Computed values

Within r2SCAN meta-GGA, a substitutional Si dopant in aluminum (No. 225) (1 in every 27 substituted) (remark: doubtful: the k-mesh, or the interpolation on it, may be too coarse) is found to have an electronic DOS in a window of about ±0.4 eV centered on the Fermi energy of 0.409 states/eV per atom. CoFe (010) (No. 11) (11.8 Å thin film) was studied in AM05, where its net spin moment equals 2.2 μ_B/atom. TaNbN2 (No. 44) was studied in AM05, where its electronic DOS in a window of about ±0.4 eV centered on the Fermi energy equals 0.094 states/eV per atom. RuTi (110) (No. 221) (10.7 Å thin film) was studied in DFT-LDA, where its E_surf equals 3.0 J/m². Within r2SCAN+D3(BJ), Na4TiSnO6 (No. 5) is found to have an electron band mass of 1.14 m_e. Within DFT (PBE), a W-for-Ti substitution in Ta3TiC4 (No. 221) (25% W doping) (remark: doubtful) is found to have an electronic DOS in a window of about ±0.4 eV centered on the Fermi energy of 0.340 states/eV per atom. A free-standing 2D crystal of In2SeS (No. 160) (2 layers thick) was studied in HSE06@PBE (remark: doubtful), where its CBM depth below vacuum equals 4.2 eV. A free-standing 2D crystal of yttrium monochloride (No. 166) (2 layers thick) was studied in r2SCAN+D3(BJ), where its cleaving energy equals 0.2 J/m².